Calculated properties

Task: estimate the HSE06 on r2SCAN geometries result for the O atom (of those within 4 Å) whose 1s level changes most at an O vacancy holding one H (charge -1; with two electrons trapped on metals) in amorphous In-Ga-Zn-O (In:Ga:Zn = 2:1:2) (remark: such values missed their lab check; a learned potential made the glass; most sites may ionize in a larger cell; some sites aren't minima in HSE06; some sites include a lasting rearrangement of the glass; most sites are probably less stable than at charge +1).
Answer: ¹⁷O NMR quadrupolar coupling magnitude abs(C_Q), averaged over 10 sites 4.12 MHz, lower end of the range of ¹⁷O C_Q magnitudes across 10 sites 1.92 MHz, greatest magnitude of C_Q = e²qQ/h for ¹⁷O among 10 sites 6.51 MHz and SD (1σ) of abs(C_Q) for ¹⁷O over 10 sites 1.32 MHz

Q: What does LAK on r2SCAN geometries give for a hydroxyl's O at interstitial H (charge -1; with two electrons trapped on metals) in In-Zn-O in the amorphous phase (In:Zn at. ratio 5:1) (remark: such values missed their lab check; a learned potential made the glass; most sites may ionize in a larger cell; most sites include a lasting rearrangement of the glass; most sites are probably less stable than at charge +1)?
A: The ¹⁷O NMR quadrupolar coupling magnitude abs(C_Q), averaged over 8 sites is 4.76 MHz, the lower end of the range of ¹⁷O C_Q magnitudes across 8 sites is 2.22 MHz, the greatest magnitude of C_Q = e²qQ/h for ¹⁷O among 8 sites is 6.88 MHz and the SD (1σ) of abs(C_Q) for ¹⁷O over 8 sites is 1.49 MHz.

Task: estimate the LAK on r2SCAN geometries result for the O atom (of those within 4 Å) whose 1s level changes most at an O vacancy holding one H (charge -1; with two electrons trapped on metals) in In-Zn-O in the amorphous phase (In:Zn at. ratio 1:5) (remark: such values missed their lab check; a learned potential made the glass; most sites may ionize in a larger cell; most sites are probably less stable than at charge +1).
Answer: ¹⁷O NMR quadrupolar coupling magnitude abs(C_Q), averaged over 5 sites 1.92 MHz, lower end of the range of ¹⁷O C_Q magnitudes across 5 sites 0.90 MHz, greatest magnitude of C_Q = e²qQ/h for ¹⁷O among 5 sites 3.20 MHz and SD (1σ) of abs(C_Q) for ¹⁷O over 5 sites 0.87 MHz

Q: What does LAK on r2SCAN geometries give for the O atom (of those within 4 Å) whose 1s level changes most at an O vacancy (charge +2) in reduced-density amorphous InGaZnO₄ (ρ = 4.75 g cm⁻³) (remark: such values missed their lab check; a learned potential made the glass; some sites aren't minima in HSE06; some sites include a lasting rearrangement of the glass)?
A: The ¹⁷O NMR quadrupolar coupling magnitude abs(C_Q), averaged over 31 sites is 4.25 MHz, the lower end of the range of ¹⁷O C_Q magnitudes across 31 sites is 1.43 MHz, the greatest magnitude of C_Q = e²qQ/h for ¹⁷O among 31 sites is 6.34 MHz, the SD (1σ) of abs(C_Q) for ¹⁷O over 31 sites is 1.46 MHz, the mean magnitude of the ¹⁷O quadrupolar coupling constant C_Q over the 3 sites coordinated by 2 Ga and 1 Zn is 4.66 MHz and the mean magnitude of the ¹⁷O quadrupolar coupling constant C_Q over the 4 sites coordinated by 2 In and 1 Ga is 4.77 MHz.

Task: estimate the r²SCAN result for a hydroxyl's O at interstitial H (charge -1; with two electrons trapped on metals) in amorphous In-Ga-Zn-O (In:Ga:Zn = 5:1:6) (remark: such values missed their lab check; a learned potential made the glass; most sites may ionize in a larger cell; some sites aren't minima in HSE06; most sites include a lasting rearrangement of the glass; most sites are probably less stable than at charge +1).
Answer: ¹⁷O NMR quadrupolar coupling magnitude abs(C_Q), averaged over 16 sites 5.22 MHz, lower end of the range of ¹⁷O C_Q magnitudes across 16 sites 2.79 MHz, greatest magnitude of C_Q = e²qQ/h for ¹⁷O among 16 sites 6.66 MHz, SD (1σ) of abs(C_Q) for ¹⁷O over 16 sites 1.14 MHz, mean magnitude of the ¹⁷O quadrupolar coupling constant C_Q over the 4 sites coordinated by 2 In and 1 Zn 5.13 MHz and mean magnitude of the ¹⁷O quadrupolar coupling constant C_Q over the 5 sites coordinated by 1 In and 1 Zn 5.44 MHz

Task: estimate the r²SCAN result for the O atom (of those within 4 Å) whose 1s level changes most at an O vacancy holding two H (charge 0) in amorphous In-Ga oxide (In:Ga = 1:1) (remark: such values missed their lab check; a learned potential made the glass; some sites include a lasting rearrangement of the glass).
Answer: ¹⁷O NMR quadrupolar coupling magnitude abs(C_Q), averaged over 4 sites 3.45 MHz, lower end of the range of ¹⁷O C_Q magnitudes across 4 sites 2.95 MHz, greatest magnitude of C_Q = e²qQ/h for ¹⁷O among 4 sites 3.99 MHz and SD (1σ) of abs(C_Q) for ¹⁷O over 4 sites 0.56 MHz

Q: What does HSE06 on r2SCAN geometries give for a hydroxyl's O at interstitial H (charge -1; with two electrons trapped on metals) in amorphous In-Ga-Zn oxide (In:Ga:Zn = 1:1:2) (remark: such values missed their lab check; a learned potential made the glass; some sites may ionize in a larger cell; some sites aren't minima in HSE06; most sites include a lasting rearrangement of the glass; most sites are probably less stable than at charge +1)?
A: The ¹⁷O NMR quadrupolar coupling magnitude abs(C_Q), averaged over 21 sites is 5.57 MHz, the lower end of the range of ¹⁷O C_Q magnitudes across 21 sites is 2.81 MHz, the greatest magnitude of C_Q = e²qQ/h for ¹⁷O among 21 sites is 7.26 MHz, the SD (1σ) of abs(C_Q) for ¹⁷O over 21 sites is 1.08 MHz, the size of the quadrupole coupling C_Q of ¹⁷O (mean over the 4 sites where it's bonded to 1 In, 1 Ga and 1 Zn) is 5.02 MHz and the mean magnitude of the ¹⁷O quadrupolar coupling constant C_Q over the 9 sites coordinated by 1 In and 2 Zn is 5.57 MHz.

Q: What does HSE06 on r2SCAN geometries give for the O atom (of those within 4 Å) whose 1s level changes most at an O vacancy holding one H (charge -1; with two electrons trapped on metals) in amorphous In-Zn oxide (In:Zn = 1:2) (remark: such values missed their lab check; a learned potential made the glass; most sites may ionize in a larger cell; most sites are probably less stable than at charge +1)?
A: The ¹⁷O NMR quadrupolar coupling magnitude abs(C_Q), averaged over 4 sites is 3.12 MHz, the lower end of the range of ¹⁷O C_Q magnitudes across 4 sites is 1.60 MHz, the greatest magnitude of C_Q = e²qQ/h for ¹⁷O among 4 sites is 5.10 MHz and the SD (1σ) of abs(C_Q) for ¹⁷O over 4 sites is 1.48 MHz.

Q: What does LAK on r2SCAN geometries give for the O atom (of those within 4 Å) whose 1s level changes most at an O vacancy (charge +2) in In-Ga-O in the amorphous phase (In:Ga at. ratio 1:5) (remark: such values missed their lab check; a learned potential made the glass; some sites aren't minima in HSE06; some sites include a lasting rearrangement of the glass)?
A: The ¹⁷O NMR quadrupolar coupling magnitude abs(C_Q), averaged over 8 sites is 4.92 MHz, the lower end of the range of ¹⁷O C_Q magnitudes across 8 sites is 2.82 MHz, the greatest magnitude of C_Q = e²qQ/h for ¹⁷O among 8 sites is 6.60 MHz and the SD (1σ) of abs(C_Q) for ¹⁷O over 8 sites is 1.43 MHz.

Q: What does HSE06 on r2SCAN geometries give for the O atom (of those within 4 Å) whose 1s level changes most at interstitial H (charge -1) in Ga-Zn-O in the amorphous phase (Ga:Zn at. ratio 2:1) (remark: such values missed their lab check; a learned potential made the glass; most sites include a lasting rearrangement of the glass; most sites probably have a lower form)?
A: The ¹⁷O NMR quadrupolar coupling magnitude abs(C_Q), averaged over 6 sites is 4.43 MHz, the lower end of the range of ¹⁷O C_Q magnitudes across 6 sites is 3.06 MHz, the greatest magnitude of C_Q = e²qQ/h for ¹⁷O among 6 sites is 5.38 MHz and the SD (1σ) of abs(C_Q) for ¹⁷O over 6 sites is 1.06 MHz.

Task: estimate the HSE06 on r2SCAN geometries result for the O atom (of those within 4 Å) whose 1s level changes most at an O vacancy (charge +2) in amorphous In-Ga-Zn oxide (In:Ga:Zn = 10:1:1) (remark: such values missed their lab check; a learned potential made the glass; some sites aren't minima in HSE06; some sites include a lasting rearrangement of the glass).
Answer: ¹⁷O NMR quadrupolar coupling magnitude abs(C_Q), averaged over 16 sites 3.28 MHz, lower end of the range of ¹⁷O C_Q magnitudes across 16 sites 1.41 MHz, greatest magnitude of C_Q = e²qQ/h for ¹⁷O among 16 sites 5.93 MHz, SD (1σ) of abs(C_Q) for ¹⁷O over 16 sites 1.16 MHz, mean magnitude of the ¹⁷O quadrupolar coupling constant C_Q over the 3 sites coordinated by 3 In and 1 Zn 3.05 MHz and size of the quadrupole coupling C_Q of ¹⁷O (mean over the 6 sites where it's bonded to 4 In) 2.63 MHz

Task: estimate the r²SCAN result for the O atom (of those within 4 Å) whose 1s level changes most at an O vacancy (charge +2) in amorphous In-Ga-Zn-O (In:Ga:Zn = 1:3:2) (remark: such values missed their lab check; a learned potential made the glass; some sites include a lasting rearrangement of the glass).
Answer: mean magnitude of the ¹⁷O quadrupolar coupling constant C_Q over the 3 sites coordinated by 1 In and 2 Ga 5.21 MHz and size of the quadrupole coupling C_Q of ¹⁷O (mean over the 3 sites where it's bonded to 1 In, 2 Ga and 1 Zn) 2.29 MHz

Task: estimate the r²SCAN result for the O atom (of those within 4 Å) whose 1s level changes most at an O vacancy holding one H (charge +1) in amorphous Ga-Zn oxide (Ga:Zn = 1:2) (remark: such values missed their lab check; a learned potential made the glass; some sites include a lasting rearrangement of the glass).
Answer: ¹⁷O NMR quadrupolar coupling magnitude abs(C_Q), averaged over 5 sites 3.36 MHz, lower end of the range of ¹⁷O C_Q magnitudes across 5 sites 1.63 MHz, greatest magnitude of C_Q = e²qQ/h for ¹⁷O among 5 sites 5.98 MHz and SD (1σ) of abs(C_Q) for ¹⁷O over 5 sites 1.82 MHz

Task: estimate the LAK on r2SCAN geometries result for a hydroxyl's O at interstitial H (charge -1; with two electrons trapped on metals) in amorphous In-Ga-Zn-O (In:Ga:Zn = 2:1:3) (remark: such values missed their lab check; a learned potential made the glass; most sites may ionize in a larger cell; most sites include a lasting rearrangement of the glass; most sites are probably less stable than at charge +1).
Answer: ¹⁷O NMR quadrupolar coupling magnitude abs(C_Q), averaged over 8 sites 4.59 MHz, lower end of the range of ¹⁷O C_Q magnitudes across 8 sites 1.58 MHz, greatest magnitude of C_Q = e²qQ/h for ¹⁷O among 8 sites 7.03 MHz and SD (1σ) of abs(C_Q) for ¹⁷O over 8 sites 1.99 MHz